First-principles data

Ac4GeSe3 in I4/mmm
functional: r2SCAN+rVV10
elongation ratio of the Wulff shape: 1.02
Wulff shape flatness: 1
⟨γ⟩_Wulff: 0.74 J m-2
formation energy at a particle size of 5 nm: -1.727 eV per atom

Cu3RhSc4 in Pmmm
functional: r2SCAN
elongation ratio of the Wulff shape: 1.01
Wulff shape flatness: 1.003
⟨γ⟩_Wulff: 1.45 J m-2
formation energy at a particle size of 5 nm: -0.266 eV per atom
sphericity of the equilibrium crystal shape: 0.93

Y3Gd5O12 in I212121
functional: r2SCAN+rVV10
elongation ratio of the Wulff shape: 1.002
Wulff shape flatness: 1
⟨γ⟩_Wulff: 1.21 J m-2
formation energy at a particle size of 5 nm: -3.666 eV per atom
sphericity of the equilibrium crystal shape: 0.86

IrLa6O12 in R-3
functional: r2SCAN
elongation ratio of the Wulff shape: 1
Wulff shape flatness: 1.08
percentage of total facet area from the dominant form in the equilibrium morphology: 64 %
⟨γ⟩_Wulff: 0.787 J m-2
formation energy at a particle size of 5 nm: -3.023 eV per atom
sphericity of the equilibrium crystal shape: 0.87

stannite Cu2ZnSiTe4 in I-42m
functional: r2SCAN+rVV10
elongation ratio of the Wulff shape: 1
Wulff shape flatness: 1.07
percentage of total facet area from the dominant form in the equilibrium morphology: 41 %
⟨γ⟩_Wulff: 0.548 J m-2
formation energy at a particle size of 5 nm: -0.093 eV per atom
sphericity of the equilibrium crystal shape: 0.95

Sc2GeO5 in C2/c
functional: r2SCAN
elongation ratio of the Wulff shape: 1.07
Wulff shape flatness: 1.085
percentage of total facet area from the dominant form in the equilibrium morphology: 30 %
⟨γ⟩_Wulff: 1.21 J m-2
formation energy at a particle size of 5 nm: -2.994 eV per atom
sphericity of the equilibrium crystal shape: 0.92

ZnY2Se in Cmcm
functional: r2SCAN
elongation ratio of the Wulff shape: 1.01
Wulff shape flatness: 1.68
percentage of total facet area from the dominant form in the equilibrium morphology: 50 %
⟨γ⟩_Wulff: 0.71 J m-2
formation energy at a particle size of 5 nm: -1.075 eV per atom
sphericity of the equilibrium crystal shape: 0.82

SnFe5 in P-3m1
functional: r2SCAN
elongation ratio of the Wulff shape: 1
Wulff shape flatness: 1.07
percentage of total facet area from the dominant form in the equilibrium morphology: 26 %
⟨γ⟩_Wulff: 1.82 J m-2
formation energy at a particle size of 5 nm: 0.233 eV per atom
sphericity of the equilibrium crystal shape: 0.97

ZnRu2O6 in P321
functional: r2SCAN
remark: with most of the surface rearranged
elongation ratio of the Wulff shape: 1.04
Wulff shape flatness: 1
percentage of total facet area from the dominant form in the equilibrium morphology: 43 %
⟨γ⟩_Wulff: 1.21 J m-2
formation energy at a particle size of 5 nm: -1.052 eV per atom
sphericity of the equilibrium crystal shape: 0.95

Ga2Mn6N in P4/mmm
functional: r2SCAN
elongation ratio of the Wulff shape: 1
Wulff shape flatness: 1.052
percentage of total facet area from the dominant form in the equilibrium morphology: 43 %
⟨γ⟩_Wulff: 1.34 J m-2
formation energy at a particle size of 5 nm: -0.140 eV per atom
sphericity of the equilibrium crystal shape: 0.92

orthorhombic WTe2
functional: r2SCAN+D4
elongation ratio of the Wulff shape: 1.1
Wulff shape flatness: 3.87
percentage of total facet area from the dominant form in the equilibrium morphology: 66 %
⟨γ⟩_Wulff: 0.33 J m-2
formation energy at a particle size of 5 nm: -0.022 eV per atom
sphericity of the equilibrium crystal shape: 0.68

Y5Si3 in P63/mcm
functional: r2SCAN
elongation ratio of the Wulff shape: 1
Wulff shape flatness: 1.25
percentage of total facet area from the dominant form in the equilibrium morphology: 26 %
⟨γ⟩_Wulff: 1.31 J m-2
formation energy at a particle size of 5 nm: -0.534 eV per atom
sphericity of the equilibrium crystal shape: 0.97

K3NpO6 in P21/c
functional: r2SCAN
elongation ratio of the Wulff shape: 1.13
Wulff shape flatness: 1.12
percentage of total facet area from the dominant form in the equilibrium morphology: 52 %
⟨γ⟩_Wulff: 0.381 J m-2
formation energy at a particle size of 5 nm: -2.092 eV per atom
sphericity of the equilibrium crystal shape: 0.85

LiLa(CN2)2 in P21/m
functional: r2SCAN+rVV10
elongation ratio of the Wulff shape: 1.04
Wulff shape flatness: 1.14
percentage of total facet area from the dominant form in the equilibrium morphology: 34 %
⟨γ⟩_Wulff: 0.70 J m-2
formation energy at a particle size of 5 nm: -0.836 eV per atom
sphericity of the equilibrium crystal shape: 0.884

InSc2Se4 in Cmcm
functional: r2SCAN+rVV10
elongation ratio of the Wulff shape: 1.08
Wulff shape flatness: 1.168
⟨γ⟩_Wulff: 0.55 J m-2
formation energy at a particle size of 5 nm: -1.398 eV per atom
sphericity of the equilibrium crystal shape: 0.92

Ga3Sc9O2 in P-3m1
functional: r2SCAN
elongation ratio of the Wulff shape: 1.02
Wulff shape flatness: 1
⟨γ⟩_Wulff: 1.32 J m-2
formation energy at a particle size of 5 nm: -1.082 eV per atom
sphericity of the equilibrium crystal shape: 0.96